{"formula": "orthorhombic WAl₂ (1 0 0) surface", "sg": "Cmmm", "case": "3.7 Å thick film", "xc": "DFT-LDA", "DOS within ~0.2 eV of EF [states/eV per atom]": 0.806}
{"formula": "monoclinic Ti₂PtNiSi₂ (0 1 0) surface", "sg": "P2₁/m", "case": "3.7 Å thick film", "xc": "GGA-PBEsol", "DOS within ~0.2 eV of EF [states/eV per atom]": 0.778}
{"formula": "SrMg", "sg": "Cmmm", "xc": "r²SCAN", "density [g/cm³]": 2.516, "avg. NN distance rNN [Å]": 3.631, "average nearest-neighbor distance around Sr (CN = 12) [Å]": 3.817, "average nearest-neighbor distance around Mg (CN = 12) [Å]": 3.817}
{"formula": "trigonal HfSeTe", "sg": "P3m1", "case": "atomically thin sheet, number of layers: 1", "xc": "GGA-PBE", "Fermi-level density of states [states/eV per atom]": 0.235}
{"formula": "NbW₂S₃Se₃", "case": "neutral vacancy on the Se sublattice (next to 3 W) in a sheet, 27-atom cell, chemical potentials of the pure elements", "xc": "PET-OMat-S (machine-learned potential)", "defect formation energy [eV]": 3.1}
{"formula": "cubic SrTiO3", "sg": "Pm-3m", "case": "neutral Ti vacancy, 40-atom cell", "xc": "PBE+U", "remark": "doubtful: the moment doesn't fit the electron count, so bands are partly filled on this k-mesh", "total spin magnetic moment of the cell [μB]": 3.332, "maximum local spin moment [μB]": 0.360}
{"formula": "monoclinic K₄AgAuAs₂", "sg": "C2/m", "xc": "GGA-PBEsol", "average nearest-neighbor distance around Ag (CN = 2) [Å]": 2.520, "average nearest-neighbor distance around Au (CN = 2) [Å]": 2.498}
{"formula": "orthorhombic MgTiB₄", "sg": "Immm", "xc": "DFT-LDA", "DOS within ~0.4 eV of EF [states/eV per atom]": 0.261}
{"formula": "rhombohedral ScInN₂", "sg": "R3̄m", "xc": "GGA-PBEsol", "B0 [GPa]": 196}
{"formula": "rhombohedral ZrNbC₂", "sg": "R3̄m", "xc": "r²SCAN", "DOS within ~0.4 eV of EF [states/eV per atom]": 0.290}
{"formula": "Ge2Hf3SiN8", "sg": "Pm", "xc": "LAK", "remark": "doubtful: it includes the strain energy of another functional's geometry", "heat of formation [eV/atom]": -1.0}
{"formula": "ZnSnSb2", "sg": "Fdd2", "xc": "r²SCAN", "mean atomic volume [A^3/atom]": 32}